Calculated properties

V<sub>3</sub>W<sub>5</sub> (space group Im-3m), -1.2% uniaxial strain along [111]
functional: MS-B86bl
calculated band-gap energy: 0.00 eV